cubic copper (Cu) (Fm-3m, cubic), interstitial S atom (S_i), energetically preferred site, S with 6 neighboring Cu / r2SCAN / Bader charge of S: -0.73 e / Bader volume of S: 13.4 Å³